[PET-OMat-S+D3(BJ) (machine-learned potential)] As4Li2Mg2Sr3 (P-3m1): elastic constant C44 = 41.47 GPa, Poisson's ratio (Hill average) = 0.189, longitudinal speed of sound in a polycrystal = 4.902 km/s, transverse speed of sound in a polycrystal = 3.035 km/s, elastic Debye temperature = 347.8 K
[SevenNet-l3i5 (machine-learned potential)] Ce2FeO4 (I4/mmm) (remark: doubtful: it relaxed to a cell whose proportions differ from the given one's by over 8%): elastic constant C44 = 8.44 GPa, Poisson's ratio (Hill average) = 0.439, longitudinal speed of sound in a polycrystal = 4.618 km/s, transverse speed of sound in a polycrystal = 1.521 km/s, elastic Debye temperature = 214.2 K